First-principles data

CuGaIrPd (space group F-43m, #216), -1% biaxial strain parallel to (001) / HSEsol+SOC / density of states within about 0.2 eV of the Fermi energy: 0.241 states/eV per atom / average Fermi velocity: 7.463 10⁵ m/s / strain energy Es: 1.705 meV per atom / average of the two in-plane principal stresses (tension taken as positive): -2.098 GPa
Al6LuTi (space group P4/mmm, #123) / HSE / density of states within about 0.2 eV of the Fermi energy: 0.285 states/eV per atom
BaNa2Mg (space group Fm-3m), on the lattice of BaCa2Mg / vdW-DF3-opt2 / density of states within about 0.2 eV of the Fermi energy: 0.959 states/eV per atom / average Fermi velocity: 3.532 10⁵ m/s
AgAl7La2 (space group P-4m2, #115) / rev-vdW-DF2 / density of states within about 0.2 eV of the Fermi energy: 0.319 states/eV per atom
AsCo2SiY (space group I4mm, #107) / mBEEF / density of states within about 0.2 eV of the Fermi energy: 0.417 states/eV per atom / spin polarization near the Fermi level: 13.67 % / maximum atom-resolved spin moment: 0.749 μB
Nb3W5 (space group Im-3m, #229) / GGA-PBEsol / density of states within about 0.2 eV of the Fermi energy: 0.443 states/eV per atom / Voigt–Reuss–Hill shear modulus: 113.5 GPa / Hill-averaged Young's modulus: 298.7 GPa / elastic stiffness c11: 450.8 GPa / elastic stiffness c12: 178.9 GPa / elastic stiffness c44: 100.7 GPa
Ag3CuNi2Sn2 (space group Amm2) / HSE / density of states within about 0.2 eV of the Fermi energy: 0.333 states/eV per atom
AsGaIn4Sb4 (space group R3m, #160), under 6 GPa / LDA / density of states within about 0.2 eV of the Fermi energy: 0.039 states/eV per atom
ζ′-Au5Sn, +1.5% uniaxial deformation along [0001], cell otherwise fixed / TASK / density of states within about 0.2 eV of the Fermi energy: 0.252 states/eV per atom
NiTa2Ti3 (space group R-3m, #166) / GGA-PBEsol / density of states within about 0.2 eV of the Fermi energy: 1.192 states/eV per atom / Voigt–Reuss–Hill shear modulus: 66.79 GPa / Hill-averaged Young's modulus: 176.4 GPa / elastic stiffness c11: 235.7 GPa / elastic stiffness c12: 88.66 GPa / elastic stiffness c13: 148.3 GPa
FeCo4Ga3 (space group P4/mmm) / HSE / density of states within about 0.2 eV of the Fermi energy: 0.373 states/eV per atom / spin polarization near the Fermi level: -38.86 % / maximum atom-resolved spin moment: 3.295 μB
YNiB2 (space group Amm2), on the lattice of YNiC2 / HSE / density of states within about 0.2 eV of the Fermi energy: 0.395 states/eV per atom / average Fermi velocity: 3.676 10⁵ m/s
AlGa2Mo3Sb3 (space group Fmm2, #42), -2.4% biaxial strain parallel to (100) / HSE / density of states within about 0.2 eV of the Fermi energy: 0.053 states/eV per atom / strain energy Es: 26.19 meV per atom / average of the two in-plane principal stresses (tension taken as positive): -10.97 GPa
Co2Cu2In2TiZr (space group P-4m2, #115) / HSE12s+SOC / density of states within about 0.2 eV of the Fermi energy: 0.408 states/eV per atom
Cd2Sn2SSe2Te (space group Pmm2), on the lattice of Sn2Pb2SSe2Te / r²SCAN / density of states within about 0.2 eV of the Fermi energy: 0.191 states/eV per atom
Ca2La4NPSn2 (space group I4/mmm, #139) / HSE / density of states within about 0.2 eV of the Fermi energy: 0.435 states/eV per atom